First-principles data

PFBr⁻ formation by electron attachment to gas-phase PFBr2 with loss of a neutral bromine atom | CCSD(T)//ωB97X-D3(BJ) (remark: not checked against measurements) | thermochemical threshold at 0 K 1.35 eV
gas-phase ion-pair production with cation rearrangement (e⁻ + RuH4 → RuH3⁺ + H⁻ + e⁻) | CCSD(T)//ωB97X-D3(BJ) (remark: not checked against measurements) | thermochemical threshold at 0 K 10.06 eV
gas-phase ion-pair formation e⁻ + SiEt3Cl → SiEt3⁺ + Cl⁻ + e⁻ | ωB97M-V//ωB97X-D3(BJ) (remark: not checked against measurements) | thermochemical threshold at 0 K 7.45 eV
the gas-phase dissociative electron attachment e⁻ + HfMeCl → HfMe⁻ + Cl | r2SCAN-D4//ωB97X-D3(BJ) (remark: not checked against measurements) | thermochemical threshold at 0 K 5.02 eV
gas-phase DEA reaction CH3F + e⁻ → CH3 + F⁻ | ωB97M-V//ωB97X-D3(BJ) (remark: not checked against measurements) | thermochemical threshold at 0 K 1.39 eV
gas-phase dissociative ionization e⁻ + TaCl4(OSiMe3) → TaCl4 + OSiMe3⁺ (rearranged) + 2 e⁻ | r2SCAN-D4//ωB97X-D3(BJ) (remark: not checked against measurements) | thermochemical threshold at 0 K 11.00 eV
gas-phase dissociative ionization e⁻ + SeMe → Se + CH3⁺ + 2 e⁻ | r2SCAN-D4//ωB97X-D3(BJ) (remark: not checked against measurements) | thermochemical threshold at 0 K 12.77 eV
IrBr2⁻ formation by electron attachment to gas-phase IrClBr2 with loss of a neutral chlorine atom | PBE0-D3(BJ)//ωB97X-D3(BJ) (remark: not checked against measurements) | thermochemical threshold at 0 K -0.40 eV
the gas-phase dissociative electron attachment e⁻ + SeH(vinyl) → SeH + C2H3⁻ | CCSD(T)//ωB97X-D3(BJ) (remark: not checked against measurements) | thermochemical threshold at 0 K 2.40 eV
MnCl(CO)⁻ formation from gaseous MnCl(CO)2 by electron-induced dipolar dissociation with loss of CO⁺ | CCSD(T)//ωB97X-D3(BJ) (remark: not checked against measurements) | thermochemical threshold at 0 K 13.39 eV
gas-phase reaction e + AlH(OSiH3) → AlH + SiH3O⁺ + 2e with rearrangement of the cation | ωB97M-V//ωB97X-D3(BJ) (remark: not checked against measurements) | thermochemical threshold at 0 K 10.26 eV
CHFI⁻ formation by electron attachment to gas-phase CHFI2 with loss of a neutral iodine atom | r2SCAN-D4//ωB97X-D3(BJ) (remark: not checked against measurements) | thermochemical threshold at 0 K 0.53 eV
the gas-phase dissociative ionization e⁻ + AlH2(AsH3) → AlH(AsH3)⁺ + H + 2 e⁻ | B2GP-PLYP-D3(BJ)//ωB97X-D3(BJ) (remark: not checked against measurements) | thermochemical threshold at 0 K 9.19 eV
gas-phase electron-impact dissociative ionization AuCl(PF3) + e⁻ → PF3⁺ + AuCl + 2e⁻ | PBE0-D3(BJ)//ωB97X-D3(BJ) (remark: not checked against measurements) | thermochemical threshold at 0 K 13.58 eV
ion-pair production in the gas phase (e + HfH2Cl2 → HfH2Cl⁺ + Cl⁻ + e) | ωB97M-V//ωB97X-D3(BJ) (remark: not checked against measurements) | thermochemical threshold at 0 K 9.35 eV
the gas-phase dissociative ionization e⁻ + IrCl3(OH) → IrCl2(OH) + Cl⁺ + 2 e⁻ | B2GP-PLYP-D3(BJ)//ωB97X-D3(BJ) (remark: not checked against measurements; a ground state's spin is unsure) | thermochemical threshold at 0 K 15.22 eV
gas-phase dissociative ionization e⁻ + ZrCl2(NEtMe) → ZrCl2⁺ + NEtMe + 2 e⁻ | ωB97M-V//ωB97X-D3(BJ) (remark: not checked against measurements) | thermochemical threshold at 0 K 11.28 eV
gas-phase dissociative ionization e⁻ + Mo(NtBu)(NH2)2 → Mo(NH2)2 + NtBu⁺ (rearranged) + 2 e⁻ | B2GP-PLYP-D3(BJ)//ωB97X-D3(BJ) (remark: not checked against measurements; a ground state's spin is unsure) | thermochemical threshold at 0 K 10.99 eV
gas-phase dissociative electron attachment e⁻ + InH2(OSiMe3) → InH(OSiMe3) + H⁻ | B2GP-PLYP-D3(BJ)//ωB97X-D3(BJ) (remark: not checked against measurements) | thermochemical threshold at 0 K 2.31 eV
gas-phase electron-impact dissociative ionization e + MoSCl3 → MoSCl2⁺ + Cl + 2e | r2SCAN-D4//ωB97X-D3(BJ) (remark: not checked against measurements) | thermochemical threshold at 0 K 12.15 eV
gas-phase ion-pair formation e⁻ + AlMe3(AsH3) → AlMe2(AsH3)⁺ + CH3⁻ + e⁻ | CCSD(T)//ωB97X-D3(BJ) (remark: not checked against measurements) | thermochemical threshold at 0 K 8.79 eV
gas-phase ion-pair formation e⁻ + ZnMe(hmds) → ZnMe⁺ + hmds⁻ + e⁻, hmds: bis(trimethylsilyl)amido | PBE0-D3(BJ)//ωB97X-D3(BJ) (remark: not checked against measurements) | thermochemical threshold at 0 K 8.78 eV
dissociative electron attachment to gas-phase CHF=CF forming C2HF⁻ + F, parent molecule: 1,2-difluorovinyl radical | ωB97M-V//ωB97X-D3(BJ) (remark: not checked against measurements) | thermochemical threshold at 0 K 2.64 eV
gas-phase dissociative ionization e⁻ + AsH(OMe) → AsH + OCH3⁺ (rearranged) + 2 e⁻ | ωB97M-V//ωB97X-D3(BJ) (remark: not checked against measurements) | thermochemical threshold at 0 K 9.93 eV
electron-induced loss of a singly charged sulfur cation from gas-phase MnS2 leaving neutral MnS and 2 free electrons | ωB97M-V//ωB97X-D3(BJ) (remark: not checked against measurements; spin-contaminated) | thermochemical threshold at 0 K 13.40 eV
gas-phase ion-pair formation e⁻ + SnMe(CF3) → Sn(CF3)⁺ + CH3⁻ + e⁻ | r2SCAN-D4//ωB97X-D3(BJ) (remark: not checked against measurements) | thermochemical threshold at 0 K 10.16 eV
MoCl3I⁻ formation by electron attachment to gas-phase MoCl4I with loss of a neutral chlorine atom | B2GP-PLYP-D3(BJ)//ωB97X-D3(BJ) (remark: not checked against measurements) | thermochemical threshold at 0 K -0.57 eV
gas-phase dissociative electron attachment e⁻ + SnF4(PMe3) → SnF3(PMe3) + F⁻ | ωB97M-V//ωB97X-D3(BJ) (remark: not checked against measurements) | thermochemical threshold at 0 K 1.54 eV
OH⁺ + V + 2e⁻ fragmentation channel of gas-phase V(OH) under electron ionization | r2SCAN-D4//ωB97X-D3(BJ) (remark: not checked against measurements; a ground state's spin is unsure) | thermochemical threshold at 0 K 17.95 eV
ion-pair production in the gas phase (e + NHCl → NH⁺ + Cl⁻ + e) | B2GP-PLYP-D3(BJ)//ωB97X-D3(BJ) (remark: not checked against measurements; a ground state's spin is unsure) | thermochemical threshold at 0 K 12.53 eV
electron-induced loss of a singly charged oxygen cation from gas-phase TaOF3 leaving neutral TaF3 and 2 free electrons | ωB97M-V//ωB97X-D3(BJ) (remark: not checked against measurements) | thermochemical threshold at 0 K 21.55 eV
gas-phase dissociative electron attachment e⁻ + Fe(OH)(Me-amd) → Fe(OH) + Me-amd⁻, Me-amd: N,N'-dimethylacetamidinato | B2GP-PLYP-D3(BJ)//ωB97X-D3(BJ) (remark: not checked against measurements; a ground state's spin is unsure) | thermochemical threshold at 0 K 2.43 eV